[SevenNet-l3i5 (machine-learned potential)] BaRhSiO6 (space group P312): compression modulus = 99 GPa
[MACE-MPA-0 (machine-learned potential)] Ge4SnSi2C (space group Pm) (remark: doubtful: it relaxed to a cell whose proportions differ from the given one's by over 8%): compression modulus = 67 GPa
[DFT (PBEsol)] SiCN2 (space group Pmn21): compression modulus = 203 GPa
[PBEsol0] ZnCdAl2As2O2 (space group P21): compression modulus = 87 GPa
[PET-OMat-S (machine-learned potential)] RuCu (space group P4mm): compression modulus = 191 GPa
[DFT (PBEsol)] In3BO3 (space group P63/m): compression modulus = 9 GPa
[HSE12s] CoNiB2 (space group Amm2): compression modulus = 314 GPa
[DFT (PBEsol)] RbLi2InBr5Cl (space group P1): compression modulus = 14 GPa
[PET-OMAD-S+D3(BJ) (machine-learned potential)] MgBeZn4Se2Te4 (space group Cm): compression modulus = 55 GPa
[PET-OMat-S (machine-learned potential)] ordered Ta0.25Nb0.75Cr2 (space group P-4m2): compression modulus = 220 GPa
[PET-OMat-S (machine-learned potential)] SrPt4In (space group F-43m): compression modulus = 126 GPa
[DFT (PBEsol)] MgAg4Sn (space group F-43m): compression modulus = 89 GPa
[DFT (PBEsol)] KYTe2 (space group R-3m): compression modulus = 30 GPa
[DFT (PBEsol)] ordered Sr0.5Ca0.5AuAs (space group Imm2): compression modulus = 66 GPa
[DFT (PBEsol)] TaPt3 (space group Pm-3m): compression modulus = 290 GPa
[PET-MAD-S 1.6 (machine-learned potential)] CaGeTeSe (space group P2/m): compression modulus = 49 GPa